First-principles data

Compound, System, Theory, Remark, Initial-state gallium 1s core-electron binding energy minus its mean value in the film without defects [eV], Initial-state Ga 1s core-level binding energy shift relative to the same atom in the defect-free structure [eV]
"amorphous multicomponent oxide with In, Ga and Zn cations in a mole ratio of 1:4:1", "Ga atom (bonded to 5 O; to 4 O without the defect; 4.00 Å from the defect) at interstitial H (charge -1; as H on metal; nearest metals Zn at 1.7 Å, Zn at 1.7 Å, Ga at 2.6 Å, Ga at 3.1 Å and In at 3.3 Å)", r²SCAN, "not checked against measurements; a learned potential made the glass; usually not the lowest form at this charge; without the cell's charged background, about 0.2 eV higher per unit of positive charge; with the core hole its sign may differ", 0.19, -0.15